First-principles data

Task: estimate the PBEsol result for Li4SiO4 [Cmcm].
Answer: calculated smallest direct gap 5.333 eV